With HSE, we obtain for rhombohedral CaScTaNbO3N3 (No. 146) a computed electronic band gap of 3.2 eV. With HSE, we obtain for tetragonal cadmium beryllium selenide CdBe5Se6 (No. 115) a computed electronic band gap of 2.5 eV.